Computed values

Q: What does PBE+U give for Fe₂TaVO₈ in Amm2 (remark: doubtful: it includes the strain energy of another functional's geometry)?
A: The E_mix (ref. FeVO₄ and FeTaO₄, both Cmcm) is 6.417 meV per atom.